Simulation summary

r2SCAN+rVV10 shifted to the HSE06 gap predicts that Y2AtCl2 (C2/m) has a refractive index at 589 nm (along b) of 1.39, a refractive index at 589 nm (at 7° from a) of 1.99 and a refractive index at 589 nm (nearly perpendicular to the ab plane) of 3.35.
r²SCAN gives Ho$_2$TbNa$_3$S$_6$ (C2/m) an electron effective mass of 0.54 electron masses.
r2SCAN+U predicts that Ac$_3$CeK$_4$O$_8$ (R$\bar{3}$m) has a site moments (Ce) of 0.94 μB.
r2SCAN+U gives Cr$_2$Mn$_3$O$_8$ (C2/m) an electron effective mass of 3.70 electron masses.